Computed values

| crystal | system | method | smallest distance between an tantalum atom and any silicon atom [Å] | smallest distance between an tantalum atom and any titanium atom [Å] | Bader-analysis charge state of the tantalum solute (negative = electrons gained) [e] | change in grain boundary normal expansion with respect to the clean boundary [Å] |
|---|---|---|---|---|---|---|
| Ta on Si sites of the (131) twin boundary in the C54 polymorph of TiSi2 | 1.37 nm⁻² solute, setting a < b < c | DFT-r2SCAN | 2.50 | 2.76 | 0.63 | 0.12 |